Simulation summary

Calculations on a K_Ru center in RuAl in Pm-3m, #221 with optB86b-vdW on r2SCAN geometries (remark: not checked against measurements; may not be converged with the cell's size) yield a heat of solution of potassium (references: bulk K and bulk Ru) of 5.19 eV. With PBEsol on r2SCAN geometries, we obtain for a Li_Ni center in NiSi2 in Fm-3m, #225 (chemical potentials bounded by the elemental phases or spontaneous vacancy formation, competing compounds not considered) (remark: not checked against measurements) a solution energy of Li under Ni-rich conditions, relative to bulk Li of 2.61 eV and a solution energy of Li under Si-rich conditions, relative to bulk Li of 1.25 eV. With DFT (r2SCAN), we obtain for an In_N center in TaN in P-6m2, #187 (chemical potentials bounded by the elemental phases or spontaneous vacancy formation, competing compounds not considered) (remark: not checked against measurements; may not be converged with the cell's size) a solution energy of In under Ta-rich conditions, relative to bulk In of 11.20 eV and a solution energy of In under N-rich conditions, relative to bulk In of 13.85 eV. With RPBE on r2SCAN geometries, we obtain for an Ag_Nb center in Nb4N3 in I4/mmm, #139 (lowest-energy inequivalent site) (remark: not checked against measurements) a heat of solution of silver (references: bulk Ag and bulk Nb) of 3.28 eV. Calculations on one Ar atom in amorphous InGaZnO4 (at one cell's lowest site, centred 1.24 Å from the nearest atom of the undisturbed glass, closest contact Ar to O 2.67 Å) with r2SCAN+rVV10 (remark: not checked against measurements; a learned potential made the glass; bonds of the glass change) yield a binding energy of the dissolved species in the host (free gas as zero, negative if bound) of 1.28 eV and a vibrational zero-point contribution to the solution energy E_sol of 0.04 eV. Calculations on a Na_i center in MoP in P-6m2, #187 with RPBE on r2SCAN geometries (remark: not checked against measurements) yield a heat of solution of Na from bulk sodium of 7.63 eV. Calculations on Be on Hf's site in Hf in P63/mmc with DFT (r2SCAN) (remark: not checked against measurements) yield a heat of solution of Be from bulk beryllium of 0.93 eV. With r2SCAN on r2SCAN+rVV10 geometries, we obtain for one He atom in vitreous Ta3N5 (lowest-energy site in one cell, centered 2.6 Å from the nearest atom of the pristine glass, shortest contact He–N 2.61 Å) (remark: not checked against measurements; a learned potential made the glass) a binding energy of the dissolved species in the host (free gas as zero, negative if bound) of 0.19 eV. With DFT (r2SCAN), we obtain for Ta on Nb's site in NbSi2 in P6222 (remark: not checked against measurements) a heat of solution of tantalum (references: bulk Ta and bulk Nb) of 0.22 eV. Calculations on interstitial Mg in Ta2C in P-3m1 with PBEsol on r2SCAN geometries (remark: not checked against measurements) yield a heat of solution of Mg from bulk magnesium of 6.94 eV. Calculations on a Pd_i center in Ta in P4_2/mnm, #136 with optB86b-vdW on r2SCAN geometries (remark: not checked against measurements) yield a heat of solution of Pd from bulk palladium of 2.41 eV. With PBEsol on r2SCAN geometries, we obtain for an Ir_i center in NbN in P-6m2, #187 (remark: not checked against measurements) a heat of solution of Ir from bulk iridium of 11.38 eV. With DFT (r2SCAN), we obtain for interstitial N in IrO2 in P42/mnm (most stable site, N takes a site of O and pushes that atom out, N next to 1 O, host O displaced off the lattice sites, N taken from NH3 with release of H2) (remark: not checked against measurements) a solution energy without ZPE correction of 5.05 eV and a heat of solution with zero-point correction of 4.67 eV. With RPBE on r2SCAN geometries, we obtain for Mn on Si's site in IrSi in Pnma (rich limits set by the pure elements or spontaneous vacancies, ignoring other compounds) (remark: not checked against measurements) a solution energy of Mn under Ir-rich conditions, relative to bulk Mn of 0.69 eV and a solution energy of Mn under Si-rich conditions, relative to bulk Mn of 2.02 eV. With PBEsol on rescaled r2SCAN geometries, we obtain for carbon trapped by the aluminum vacancy in TiAlN2 in I4_1/amd, #141 (1 N adjacent to C, host N shifted off the ideal sites, including the cost of creating the vacancy, reference states: diamond for C, pure Al for the removed atom) (remark: not checked against measurements; a site further from the vacancy may bind it more) a solution energy without ZPE correction of 6.27 eV. With RPBE on r2SCAN geometries, we obtain for an Ir_C center in Ti2CN in I4_1/amd, #141 (ordered phase of the alloy) (remark: not checked against measurements) a solution energy of Ir relative to bulk Ir and diamond of 5.66 eV. With DFT (r2SCAN), we obtain for interstitial B in amorphous Mo2C (largest-void insertion with ionic relaxation, mean of the per-site values) (remark: not checked against measurements; a learned potential made the glass) an incorporation energy with respect to bulk B of -0.09 eV. With optB86b-vdW on r2SCAN geometries, we obtain for a Zr_Al center in Ta2AlC in P6_3/mmc, #194 (remark: not checked against measurements) a heat of solution of zirconium (references: bulk Zr and bulk Al) of 0.84 eV. Calculations on a Zr_Ni center in Ni3Si in Pm-3m, #221 with PBEsol on r2SCAN geometries (remark: not checked against measurements) yield a heat of solution of zirconium (references: bulk Zr and bulk Ni) of 1.06 eV. With RPBE on r2SCAN geometries, we obtain for a Ge_B center in ZrB2 in P6/mmm, #191 (remark: not checked against measurements; may not be converged with the cell's size) a heat of solution of germanium (references: bulk Ge and bulk B) of 3.28 eV. Calculations on Sc on Si's site in Ni2Si in Pnma with PBEsol on r2SCAN geometries (remark: not checked against measurements) yield a heat of solution of scandium (references: bulk Sc and bulk Si) of 0.80 eV. With r2SCAN+rVV10 on rescaled r2SCAN geometries, we obtain for boron trapped by the aluminum vacancy in Ti2AlN in P6_3/mmc, #194 (B neighbouring 6 Al and 6 Ti, vacancy creation included, B dissolved from rhombohedral α-B, Al removed to its elemental phase) (remark: not checked against measurements) a solution energy without ZPE correction of 2.29 eV. Calculations on Cl trapped at a vacancy of W in WC in P-6m2 (Cl next to 5 W and 5 C, host C displaced off the lattice sites, including the vacancy's formation, Cl taken from HCl with release of H2, removed W referred to the pure element) with DFT (r2SCAN) (remark: not checked against measurements) yield a solution energy without ZPE correction of 9.35 eV and a heat of solution with zero-point correction of 9.37 eV. With r2SCAN+rVV10 on rescaled r2SCAN geometries, we obtain for iodine trapped by the titanium vacancy in Ti2N in P4_2/mnm, #136 (I in a Ti vacancy surrounded by 8 Ti and 2 N, N host atoms displaced from ideal sites, vacancy creation included, I supplied from I2 gas, removed Ti to pure Ti) (remark: not checked against measurements) a solution energy without ZPE correction of 5.03 eV and a solution energy E_sol with r²SCAN ZPE of 5.05 eV.